Q: What does r2SCAN meta-GGA give for tetragonal Ca2Pd3GaSi4 (P-4m2, No. 115)?
A: The stiffness coefficient c11 is 160 GPa, the stiffness coefficient c12 is 60.7 GPa, the stiffness coefficient c13 is 92.0 GPa, the stiffness coefficient c33 is 165 GPa, the stiffness coefficient c44 is 39.4 GPa and the stiffness coefficient c66 is 29.0 GPa.

Task: estimate the r2SCAN meta-GGA result for monoclinic Sr2VO3(PO4) (Cm, No. 8).
Answer: stiffness coefficient c46 25.9 GPa

Task: estimate the r2SCAN meta-GGA result for monoclinic KYbP2O7 (P21/c, No. 14).
Answer: stiffness coefficient c46 -2.0 GPa

Q: What does r²SCAN+U give for triclinic CaFeP2O7 (P-1, No. 2)?
A: The stiffness coefficient c44 is 31.8 GPa, the stiffness coefficient c55 is 55.9 GPa, the stiffness coefficient c66 is 53.1 GPa, the stiffness coefficient c14 is -4.6 GPa, the stiffness coefficient c15 is 31.4 GPa and the stiffness coefficient c16 is -11.6 GPa.

Q: What does r2SCAN meta-GGA give for La4C2N5 (C2/m)?
A: The stiffness coefficient c44 is 57.5 GPa, the stiffness coefficient c55 is 89.9 GPa, the stiffness coefficient c66 is 60.8 GPa, the stiffness coefficient c15 is 10.7 GPa, the stiffness coefficient c25 is -11.9 GPa and the stiffness coefficient c35 is 3.1 GPa.

Q: What does r2SCAN meta-GGA give for tetragonal MgCu6Si2 (P4/mmm, No. 123)?
A: The stiffness coefficient c11 is 205 GPa, the stiffness coefficient c12 is 41.7 GPa, the stiffness coefficient c13 is 119 GPa, the stiffness coefficient c33 is 183 GPa, the stiffness coefficient c44 is 40.4 GPa and the stiffness coefficient c66 is 6.1 GPa.

Q: What does r²SCAN+rVV10 give for triclinic C28H26Si2 (P-1, No. 2)?
A: The stiffness coefficient c44 is 2.8 GPa, the stiffness coefficient c55 is 8.9 GPa, the stiffness coefficient c66 is 6.7 GPa, the stiffness coefficient c14 is 0.6 GPa, the stiffness coefficient c15 is 2.4 GPa and the stiffness coefficient c16 is 4.7 GPa.

Q: What does r2SCAN meta-GGA give for Sr2LaY (P4mm)?
A: The stiffness coefficient c11 is 37.2 GPa, the stiffness coefficient c12 is 2.6 GPa, the stiffness coefficient c13 is 15.8 GPa, the stiffness coefficient c33 is 29.7 GPa, the stiffness coefficient c44 is 13.9 GPa and the stiffness coefficient c66 is 6.8 GPa.

Task: estimate the r²SCAN+rVV10 result for tetragonal Cs2AgHgCl6 (I4/mmm, No. 139).
Answer: stiffness coefficient c11 37.3 GPa, stiffness coefficient c12 16.5 GPa, stiffness coefficient c13 10.8 GPa, stiffness coefficient c33 46.2 GPa, stiffness coefficient c44 9.5 GPa and stiffness coefficient c66 18.7 GPa

Task: estimate the r2SCAN meta-GGA result for hexagonal Ti3Ir2Sn3 (P-62m, No. 189).
Answer: stiffness coefficient c11 241 GPa, stiffness coefficient c12 115 GPa, stiffness coefficient c13 88.7 GPa, stiffness coefficient c33 277 GPa and stiffness coefficient c44 69.8 GPa

Q: What does r²SCAN+rVV10 give for SnIrTe4 (C2/m)?
A: The stiffness coefficient c46 is -10.2 GPa.

Task: estimate the r²SCAN+rVV10 result for monoclinic C4H14O6P2Sn (P21/c, No. 14).
Answer: stiffness coefficient c44 10.2 GPa, stiffness coefficient c55 12.2 GPa, stiffness coefficient c66 11.3 GPa, stiffness coefficient c15 3.9 GPa, stiffness coefficient c25 1.8 GPa and stiffness coefficient c35 6.8 GPa